pristine GaAs (110) facet, surface As atom (bonded to 3 Ga and As; 0.2 Å below the adsorbate-free surface's top heavy atom) beside reacted N2O (split into N2 (with no bond to the surface) and O (on Ga)), areal coverage of 0.74 per square nanometer / r2SCAN+rVV10 (remark: other products may be lower) / shortest As–Ga bond 2.48 angstrom / maximum As–Ga bond length 2.50 angstrom / r(As-As) 2.64 angstrom